DFT results

hexagonal lanthanum oxide, complex of lanthanum-site zirconium and the oxygen self-interstitial (Zr_{La}–Oᵢ), charge 0, spin 1/2, about Cs symmetry, nucleus: La with 8 O at 2.38 to 2.98 Å, 2.98 Å from the atom with the most spin, mean of 2 alike by DD-PBE0 on HSE06 geometries (remark: this charge is never the stable one; the isotropic part lacks core polarization) -> isotropic HFCC for lanthanum-139 -17.6 MHz, ¹³⁹La dipolar hyperfine term A_dip (A∥ = A_iso + 2A_dip) -1.27 MHz